We ran r2SCAN on r2SCAN+rVV10 geometries on intact adsorbed H2Se on bare Mo(110) (coverage 0.89 per nm²) (remark: at best metastable, as a reacted form is lower) and found that its work function with the adsorbate is 4.07 eV.
We ran r2SCAN+rVV10 on the etch step H2O2(g) → H2O (near the surface, with no covalent bond to it) + O (on the site's neighbour Si and a further Si), with the surface's Si-Si parted (the first reaction of H2O2 near the Ge-Si back bond of (*Ge)(*Si)(*SiH)GeH) on Si0.5Ge0.5(100)-(2×1), with one H on each dimer atom (near the site: one Si that starts bonded to Si at 2.34, Si at 2.36, Si at 2.39 and Ge at 2.40 Å, 1.22 nm² cell) (remark: this method missed its lab check on barriers; another bond may react more easily; one random arrangement of the alloy) and found that its activation barrier (from the adsorbed state) is 0.72 eV, its transition-state energy (relative to the separated reactants) is 0.41 eV, its reverse barrier is 5.35 eV and its overall barrier (largest rise from any state to a later one) is 0.72 eV.
We ran rev-vdW-DF2 on the bond-breaking step (CH3)3CNH2* → CH3C(CH2)(CH3)NH2* + H* on oxygen-precovered ruthenium (0001), 9.8 O nm⁻² (1.02 nm² cell) and found that its C-H distance in the transition state (breaking bond) is 1.65 Å, its magnitude of the transition state's imaginary frequency (rigid slab) is 765 cm-1, its net Bader charge on the adsorbate in the transition state is 0.12 e and its zero-point correction to the forward barrier is -0.17 eV.
When an B atom inserted into amorphous Ru72B28 (relaxed from the largest voids, mean over sites) is calculated with PBEsol on r2SCAN geometries (remark: the same calculation in r2SCAN missed its lab check; a learned potential made the glass; single hops understate the barrier to diffusion), the barrier of the easiest single hop is 1.12 eV.